Computed values

Task: estimate the r²SCAN result for Mn substituting for Ni at the Σ3 (112)[11̄0] symmetric tilt grain boundary in NiAl with the CsCl structure (replacing the least crowded nickel atom, one solute atom for every 0.80 nm²) (remark: not checked against measurements).
Answer: energy of the segregated solute minus that of the solute on a substitutional site in bulk NiAl -0.33 eV